First-principles data

Within HSE06 on r2SCAN+rVV10 geometries, HfO$_2$ in the tetragonal P42/nmc structure with Se substituted on 1.56% of the anion sites (variable-cell relaxation to zero stress, Hf$_{32}$O$_{63}$Se supercell) (remark: not checked against measurements; the tetragonal cell is distorted, and is tetragonal only on average) is found to have an offset of the highest occupied level from that of the polar Pca2_1 phase, aligned at the anions of -0.09 eV and a conduction band minimum relative to that of the polar Pca21 phase (aligned at the anions) of 0.21 eV.